Simulation summary

r2SCAN+rVV10 with HSE06 band edges predicts that a Sb interstitial in BiSb<sub>3</sub>Te<sub>6</sub> (Cm) (remark: further charges may be stable) has an unpaired electron number in the q = +3 state of 0.00 and an unpaired electron number in the q = 0 state of 1.
r2SCAN+rVV10 with HSE06 band edges predicts that a Cd-on-Te antisite in magnesium cadmium telluride (MgCdTe<sub>2</sub>) (Cm) (Wyckoff position 2a (0.81, 0, 0.93)) (remark: further charges may be stable) has an unpaired electron number in the q = +2 state of 0.00, an unpaired electron number in the q = 0 state of 0.00 and an unpaired electron number in the q = -1 state of 1.
r2SCAN with HSE06 band edges predicts that a Mg atom occupying a Sc lattice site in scandium gallium nitride (ScGa<sub>3</sub>N<sub>4</sub>) (Cm) (remark: further charges may be stable) has an unpaired electron number in the q = 0 state of 1 and an unpaired electron number in the q = -1 state of 0.00.
r2SCAN with HSE06 band edges gives a Mn atom occupying a W lattice site in yttrium tungsten nitride (YWN<sub>3</sub>) (P2<sub>1</sub>/m) (remark: further charges may be stable) an unpaired electron number in the q = 0 state of 1, an unpaired electron number in the q = -1 state of 2 and an unpaired electron number in the q = -2 state of 3.
r2SCAN with HSE06 band edges gives a Cl atom occupying an O lattice site in tetragonal zircon BVO (I4<sub>1</sub>/amd) (remark: further charges may be stable) an unpaired electron number in the q = +1 state of 0.00 and an unpaired electron number in the q = 0 state of 1.
r2SCAN with HSE06 band edges gives Nb on Si's site in MgSiAsP (I212121) an unpaired electron number in the q = +1 state of 0.00, an unpaired electron number in the q = 0 state of 1 and an unpaired electron number in the q = -1 state of 2.
r2SCAN with HSE06 band edges gives the Al vacancy in zincblende aluminum phosphide (F-43m) (remark: further charges may be stable) an unpaired electron number in the q = +3 state of 0.00, an unpaired electron number in the q = +1 state of 0.00, an unpaired electron number in the q = -1 state of 2, an unpaired electron number in the q = -2 state of 1 and an unpaired electron number in the q = -3 state of 0.00.
r2SCAN with HSE06 band edges predicts that Fe on Zn's site in 4H-ZnS (P63mc) (site 2a at 0 0 0) has an unpaired electron number in the q = +1 state of 5, an unpaired electron number in the q = 0 state of 4 and an unpaired electron number in the q = -1 state of 3.
r2SCAN+rVV10 with HSE06 band edges gives a Te atom occupying a Sb lattice site in rubidium antimonide (RbSb<sub>2</sub>) (C2/m) (4i position, fractional coordinates 0.43, 0, 0.18) an unpaired electron number in the q = +1 state of 0.00, an unpaired electron number in the q = 0 state of 1 and an unpaired electron number in the q = -1 state of 0.00.
r2SCAN with HSE06 band edges predicts that S on O's site in tetragonal BaTiO3 (P4mm) (site 1b at 0.5 0.5 0.04) (remark: By its imaginary polar vibration the perfect crystal would distort at 0 K, and these numbers are for the undistorted form) has an unpaired electron number in the q = +3 state of 1, an unpaired electron number in the q = +2 state of 0.00 and an unpaired electron number in the q = 0 state of 0.00.
r2SCAN with HSE06 band edges gives Sr vacancy in Sr3B2S6 (C2/c) (site 4e at 0 0.02 0.25) an unpaired electron number in the q = +2 state of 0.00, an unpaired electron number in the q = 0 state of 0.00, an unpaired electron number in the q = -1 state of 1 and an unpaired electron number in the q = -2 state of 0.00.
r2SCAN with HSE06 band edges gives the Mg vacancy in Ba<sub>2</sub>MgB<sub>6</sub>O<sub>12</sub> (R-3) an unpaired electron number in the q = +2 state of 0.00, an unpaired electron number in the q = +1 state of 1, an unpaired electron number in the q = 0 state of 0.00, an unpaired electron number in the q = -1 state of 1 and an unpaired electron number in the q = -2 state of 0.00.
r2SCAN with HSE06 band edges predicts that a S-on-Zn antisite in cadmium zinc sulfide (Cd<sub>2</sub>ZnS<sub>3</sub>) (Imm2) has an unpaired electron number in the q = +2 state of 0.00, an unpaired electron number in the q = +1 state of 1, an unpaired electron number in the q = 0 state of 0.00, an unpaired electron number in the q = -1 state of 1 and an unpaired electron number in the q = -2 state of 0.00.
r2SCAN+rVV10 with HSE06 band edges gives Se vacancy in InGeSe (R-3m) an unpaired electron number in the q = 0 state of 0.00 and an unpaired electron number in the q = -1 state of 1.
r2SCAN with HSE06 band edges predicts that a N atom occupying an O lattice site in vanadium(V) oxide (Cc) (Wyckoff position 4a (0.33, 0.5, 0.32)) (remark: further charges may be stable) has an unpaired electron number in the q = +3 state of 0.00, an unpaired electron number in the q = +2 state of 1, an unpaired electron number in the q = +1 state of 0.00 and an unpaired electron number in the q = -1 state of 0.00.
r2SCAN with HSE06 band edges predicts that a N atom occupying a S lattice site in magnesium mercury zinc sulfide (Mg<sub>2</sub>HgZnS<sub>4</sub>) (I-42m) has an unpaired electron number in the q = +2 state of 1, an unpaired electron number in the q = +1 state of 0.00 and an unpaired electron number in the q = -1 state of 0.00.
r2SCAN with HSE06 band edges gives a Co atom occupying a Hf lattice site in orthorhombic perovskite strontium hafnate (Pnma) an unpaired electron number in the q = +2 state of 3, an unpaired electron number in the q = +1 state of 2, an unpaired electron number in the q = 0 state of 1, an unpaired electron number in the q = -1 state of 0.00, an unpaired electron number in the q = -2 state of 3 and an unpaired electron number in the q = -3 state of 2.
r2SCAN+rVV10 with HSE06 band edges predicts that Sn on In's site in AgMg2InTe4 (I-42m) has an unpaired electron number in the q = +1 state of 0.00, an unpaired electron number in the q = 0 state of 1 and an unpaired electron number in the q = -1 state of 0.00.
r2SCAN with HSE06 band edges gives the Ca vacancy in Ca<sub>3</sub>Al<sub>2</sub>Si<sub>3</sub>O<sub>12</sub> (Ia-3d) (remark: further charges may be stable) an unpaired electron number in the q = -1 state of 1 and an unpaired electron number in the q = -2 state of 0.00.
r2SCAN+rVV10 with HSE06 band edges predicts that an Al-on-Li antisite in lithium tetraamidoaluminate (P2<sub>1</sub>/c) (remark: further charges may be stable) has an unpaired electron number in the q = +2 state of 0.00, an unpaired electron number in the q = +1 state of 1 and an unpaired electron number in the q = 0 state of 0.00.
r2SCAN with HSE06 band edges predicts that a Mg atom occupying an In lattice site in scandium indium oxide (ScInO<sub>3</sub>) (R-3) (remark: further charges may be stable) has an unpaired electron number in the q = 0 state of 1 and an unpaired electron number in the q = -1 state of 0.00.
r2SCAN with HSE06 band edges predicts that the N vacancy in Mg<sub>4</sub>P<sub>6</sub>N<sub>12</sub>S (I-43m) has an unpaired electron number in the q = +3 state of 0.00, an unpaired electron number in the q = +1 state of 0.00, an unpaired electron number in the q = 0 state of 1, an unpaired electron number in the q = -1 state of 0.00 and an unpaired electron number in the q = -2 state of 1.
r2SCAN with HSE06 band edges predicts that a Si atom occupying a Ga lattice site in gallium aluminum oxide (GaAlO<sub>3</sub>) (Pna2<sub>1</sub>) (Wyckoff position 4a (0.18, 0.15, 0)) (remark: further charges may be stable) has an unpaired electron number in the q = +1 state of 0.00 and an unpaired electron number in the q = 0 state of 1.
r2SCAN with HSE06 band edges gives a N atom occupying a S lattice site in IrPS (P2<sub>1</sub>3) an unpaired electron number in the q = 0 state of 1 and an unpaired electron number in the q = -1 state of 0.00.